DFT results

* CeNb2Sb4 (Cmmm): r²SCAN+rVV10 formation enthalpy -0.4 eV per atom
* MoWN₄ (P1, triclinic): DFT (r2SCAN) theoretical density 6.08 g/cc, cohesive energy 5.82 eV per atom, DOS at the Fermi level 0.02 per eV per atom
* Fe11O12 (P-1): r²SCAN+U shear modulus G 68 GPa, elastic modulus 180 GPa
* TiSnO4 (Cmmm): hybrid DFT (HSE06) theoretical bandgap 3.4 eV
* YC₃N₅ (P2₁/c, monoclinic): DFT (r2SCAN) theoretical density 3.61 g/cc, energy relative to competing phases 29 meV atom⁻¹, cohesive energy 6.20 eV per atom
* Fe3VS4 (P63mc): r²SCAN+rVV10 shear modulus G 53 GPa, elastic modulus 133 GPa
* CaRhGa2 (Cmcm): DFT (r2SCAN) shear modulus G 31 GPa, elastic modulus 79 GPa
* YMn2Fe2Al8 (Fmmm), double counting: fixed, bands: pbesol, kelvin: 600: PBEsol+DMFT at 600 K with a fixed double counting, paramagnetic DMFT-calculated electronic gap of the paramagnet 0.0 eV, DFT+DMFT mass enhancement factor 2.93, γ_DMFT per f.u. 114.6 mJ/(mol K²), long-time μ_loc (DMFT) 1.85 μ_B, instantaneous on-site magnetic moment m_inst (DMFT) 2.58 μ_B